Computed values

A Ga atom (neighbours O at 1.86, 1.88 and 1.88 Å; H at 1.57 Å; nearest metal Zn at 2.94 Å; 1.57 Å from the defect) at an O vacancy holding one H (charge -1; as H on metal; the missing O was bonded to 2 Ga and 2 Zn; nearest metals Ga at 1.8 Å, Zn at 2.5 Å, Ga at 2.9 Å, In at 3.3 Å and Zn at 3.5 Å) in low-density a-InGaZnO4 model with ρ = 5.24 g·cm⁻³ was studied in LAK ΔSCF on r2SCAN geometries (remark: not checked against measurements; a learned potential made the glass; it may ionize in a larger cell; metals trap two of the electrons, and in HSE06 such forms are almost never as stable as charge +1; includes a lasting rearrangement of the glass; without the cell's charged background, about 0.2 eV higher per unit of positive charge), where its Ga 2p core-level binding energy shift relative to the Ga average in the defect-free film equals -0.19 eV.